Computed values

r2SCAN ΔSCF on r2SCAN+rVV10 geometries run on HfO2(-111) (monoclinic, hydroxylated, 2.3 terminal OH nm⁻² + 2.3 bridging OH nm⁻²), C atom (in C6H17HfN2; bonded to 3 H and N; one of 2 alike) of the adsorbed product of the step O-Hf(NEtMe)3* → O-HfH(NEtMe)2* + MeN=CHMe (earlier: Hf(NEtMe)4 binds at O-H and loses NEtMe as HNEtMe), adsorbed at an areal density of 0.76/nm² (remark: not checked against measurements; the product may have lower forms) finished: core-level C 1s binding-energy shift (relative to C bonded to 3 H and N in gaseous Hf(NEtMe)4, a mean over 4 such atoms) = -0.25 eV, initial-state part of the C 1s shift (relative to C bonded to 3 H and N in gaseous Hf(NEtMe)4, a mean over 4 such atoms) = 0.44 eV, final-state (screening) part of the C 1s shift (relative to C bonded to 3 H and N in gaseous Hf(NEtMe)4, a mean over 4 such atoms) = -0.69 eV
PBEsol ΔSCF on r2SCAN+rVV10 geometries run on α-cristobalite SiO2(101) with 4.9 single silanols per nm², C atom (in C4H12NO3Si; bonded to N and 3 C) of the adsorbed product of the step O-SiH2(NHtBu)* + O3 → O-SiH(NHtBu)(OOOH)* (earlier: SiH2(NHtBu)2 binds at O-H and loses NHtBu as tBuNH2), coverage 0.61 per nm² (remark: not checked against measurements; the product may have lower forms) finished: core-level C 1s binding-energy shift (relative to C bonded to N and 3 C in gaseous SiH2(NHtBu)2) = 0.19 eV